| compound | space group | system | method | remark | result |
|---|---|---|---|---|---|
| Ge2Te3 | #12 | temperature: 300 | Boltzmann equation in r²SCAN+U+rVV10 | - | mean lattice thermal conductivity in r2SCAN+U with dispersion forces at 300 K 0.50 W/(m K); lattice thermal conductivity in its worst direction at 300 K by the Boltzmann equation in r2SCAN+U 0.33 W/(m K); ratio of the best direction's lattice thermal conductivity to the worst's at 300 K by the Boltzmann equation in r2SCAN+U 2.04; mean width of the phonons, as a share of their frequency, at 300 K by the Boltzmann equation in r2SCAN+U 2.80 %; share of the lattice thermal conductivity that is tunnelling between modes at 300 K by the Boltzmann equation in r2SCAN+U 12.78 % |
| Cl8Li3Mn2 | #13 | temperature: 300 | Boltzmann equation in r²SCAN+U+rVV10 | without scattering by spins | mean lattice thermal conductivity in r2SCAN+U with dispersion forces at 300 K 1.24 W/(m K); lattice thermal conductivity in its worst direction at 300 K by the Boltzmann equation in r2SCAN+U 0.72 W/(m K); ratio of the best direction's lattice thermal conductivity to the worst's at 300 K by the Boltzmann equation in r2SCAN+U 2.36 |